DFT results

When Cu$_2$SiP$_2$ in I-42d, No. 122 is calculated with DFT (r2SCAN), the ρ is 4.61 g cm⁻³, the signed distance to the hull of all other phases (positive above) is 10 meV per atom, the E$_{coh}$ is 3.99 eV per atom and the electronic density of states at the Fermi level N(E$_F$) is 0.029 per eV per atom. When Pd$_6$PtHg$_2$Tl in Cmmm, No. 65 is calculated with DFT (r2SCAN), the ρ is 14.38 g cm⁻³, the signed distance to the hull of all other phases (positive above) is 31 meV per atom, the E$_{coh}$ is 3.50 eV per atom and the electronic density of states at the Fermi level N(E$_F$) is 0.68 per eV per atom. When matlockite-type barium fluoroiodide is calculated with optB86b-vdW, the ρ is 5.51 g cm⁻³ and the signed distance to the hull of all other phases (positive above) is -65 meV per atom. Measurements on BaIF (P4/nmm) find a density of 5.45 g/cm³ (Eu-doped). We ran r2SCAN+rVV10 on CsNiBr$_3$ (cesium nickel tribromide) in Pm-3m, No. 221 and found that its ρ is 5.20 g cm⁻³, its signed distance to the hull of all other phases (positive above) is 77 meV per atom and its E$_{coh}$ is 3.23 eV per atom. When LiRhSnO$_4$ in Imma, No. 74 is calculated with DFT (r2SCAN), the ρ is 5.94 g cm⁻³, the signed distance to the hull of all other phases (positive above) is -10 meV per atom and the E$_{coh}$ is 4.72 eV per atom. When Cs$_3$Ni$_2$I$_7$ in Pmm2, No. 25 is calculated with r2SCAN+rVV10, the ρ is 4.24 g cm⁻³, the signed distance to the hull of all other phases (positive above) is 67 meV per atom and the E$_{coh}$ is 2.86 eV per atom. We ran DFT (r2SCAN) on Sr$_3$WO$_6$ (tristrontium tungstate) in P2$_1$/c, No. 14 and found that its ρ is 6.11 g cm⁻³, its signed distance to the hull of all other phases (positive above) is 6 meV per atom and its E$_{coh}$ is 6.03 eV per atom. We ran r2SCAN+rVV10 on Tl$_3$TmTeSe$_5$ in Cm, No. 8 and found that its ρ is 7.64 g cm⁻³ and its signed distance to the hull of all other phases (positive above) is 37 meV per atom. When NaEuBO$_3$ in C2/m, No. 12 is calculated with DFT (r2SCAN), the ρ is 5.36 g cm⁻³, the signed distance to the hull of all other phases (positive above) is -14 meV per atom and the E$_{coh}$ is 5.71 eV per atom. We ran r2SCAN+U on LaTiO$_3$ (lanthanum titanium trioxide) in R-3c, No. 167 and found that its ρ is 6.23 g cm⁻³ and its signed distance to the hull of all other phases (positive above) is 11 meV per atom. We ran DFT (r2SCAN) on TlBiCu$_2$O$_4$ in Imm2, No. 44 and found that its ρ is 8.89 g cm⁻³, its signed distance to the hull of all other phases (positive above) is 51 meV per atom and its E$_{coh}$ is 3.81 eV per atom. When Cu$_2$GaTe$_2$I in I-4m2, No. 119 is calculated with r2SCAN+rVV10, the ρ is 5.94 g cm⁻³ and the E$_{coh}$ is 3.22 eV per atom. We ran DFT (r2SCAN) on LiTi$_2$Tc in Fm-3m, No. 225 and found that its ρ is 5.59 g cm⁻³, its signed distance to the hull of all other phases (positive above) is 163 meV per atom, its E$_{coh}$ is 4.44 eV per atom and its electronic density of states at the Fermi level N(E$_F$) is 1.00 per eV per atom. We ran DFT (r2SCAN) on U3Ir4Ge4 in P-4m2 and found that its ρ is 13.86 g cm⁻³, its signed distance to the hull of all other phases (positive above) is 58 meV per atom, its E$_{coh}$ is 6.14 eV per atom and its electronic density of states at the Fermi level N(E$_F$) is 0.59 per eV per atom. We ran r2SCAN+U on Cs$_2$CoO$_3$ in Cm, No. 8 and found that its ρ is 4.53 g cm⁻³ and its signed distance to the hull of all other phases (positive above) is 114 meV per atom. When CsCuZrS$_3$ in Cmcm, No. 63 is calculated with DFT (r2SCAN), the ρ is 4.40 g cm⁻³, the signed distance to the hull of all other phases (positive above) is -102 meV per atom and the E$_{coh}$ is 4.69 eV per atom.